DFT results

amorphous SiO2 with 4.1 OH per nm², aniline adsorbed, 1.45 nm² cell / r²SCAN+rVV10 (remark: not checked against measurements; one patch of a glass that a learned potential made; the slab has a lower form) / adsorption energy for molecular (undissociated) adsorption, negative if favorable: -1.13 eV
clean (0001) surface of ruthenium, RuO4 adsorbed on a full inhibitor layer of butylphosphonic acid (bound by BuPO3H2 → PC4H10O3* + ½ H2; 5.7 per nm²), less one molecule per cell,, 1.57 nm² surface unit cell / optB88-vdW//r²SCAN+rVV10 (remark: not checked against measurements; it binds more strongly between the inhibitors; the adsorbed precursor is ionized, so this holds only at about one per cell; the reference layer relaxed to a lower form) / adsorption energy for molecular (undissociated) adsorption, negative if favorable: -1.40 eV
clean (110) surface of tungsten, SiH2I2 adsorbed on a full inhibitor layer of butanethiol (bound by BuSH → C4H9* + S* + ½ H2; 2.7 per nm²), 1.48 nm² surface unit cell / rev-vdW-DF2//r²SCAN+rVV10 (remark: not checked against measurements) / adsorption energy for molecular (undissociated) adsorption, negative if favorable: -0.55 eV
β-Si3N4(0001) with 6.0 OH and 6.0 NH per nm², pyridine adsorbed, 1.50 nm² cell / ωB97M-V//r²SCAN+rVV10 (remark: not checked against measurements; the slab has a lower form) / adsorption energy for molecular (undissociated) adsorption, negative if favorable: -0.76 eV
clean (111) surface of copper, methoxo(methyl)bis(methylcyclopentadienyl)hafnium adsorbed on a full inhibitor layer of acetic acid (bound by AcOH → C2H3O2* + ½ H2; 6.7 per nm²), 1.48 nm² surface unit cell / r²SCAN+rVV10 (remark: not checked against measurements) / adsorption energy for molecular (undissociated) adsorption, negative if favorable: -0.60 eV
amorphous Al2O3 with 7.2 OH per nm², MoO2Cl2 adsorbed on a full inhibitor layer of trichloro(propyl)silane (bound by Si(nPr)Cl3 + H* → SiC3H7Cl2* + HCl; 2.7 per nm²), 1.11 nm² cell / rev-vdW-DF2//r²SCAN+rVV10 (remark: not checked against measurements; one patch of a glass that a learned potential made; the slab has a lower form) / adsorption energy for molecular (undissociated) adsorption, negative if favorable: -0.62 eV
amorphous HfO2 with 6.7 OH per nm², MoCl5 adsorbed, 1.19 nm² cell / rev-vdW-DF2//r²SCAN+rVV10 (remark: not checked against measurements; includes a rearrangement of the surface; one patch of a glass that a learned potential made) / adsorption energy for molecular (undissociated) adsorption, negative if favorable: -2.46 eV